Simulation summary

Mg$_{6}$O$_{5}$S (P2/m), ε_[010] = -2.25%, uniaxial by PBEsol (remark: doubtful) → hole effective mass m$_{h}$* harmonically averaged over directions 0.524 m0
BaScAg2Sb4 (P4mm) by PET-OMAD-S (machine-learned potential) (remark: without LO-TO splitting) → highest Γ-point phonon frequency 175 cm⁻¹
SrZrO$_{3}$ (strontium zirconium oxide) (Pnma) by PBE (remark: doubtful: it includes the strain energy of another functional's geometry) → formation energy -3.26 eV atom⁻¹ [observed: formation enthalpy -1767.3 kJ/mol (298 K)]
ordered ZrS$_{1.25}$Se$_{0.75}$ (Cm) by PBE (remark: doubtful: it includes the strain energy of another functional's geometry) → formation energy -1.48 eV atom⁻¹
In$_{5}$BN$_{6}$ (P31m) by LDA (remark: doubtful: the gap is so narrow that the bands may be inverted) → m$_{e}$* 0.05 m0
HfMoCN (P3m1) by PW91 → V/N 11.1 Å³ per atom
MnFeNi2 (Imm2), -1% biaxial strain in the (100) plane by MEAM (force field) → V/N 11.5 Å³ per atom
MgZn6O7 (Cm), +1% biaxial strain in the (001) plane by PBE → longest O–neighbour distance in the first coordination sphere 2.016 angstrom, out-of-plane strain ε$_{⊥}$ for the (001) orientation -1.268 %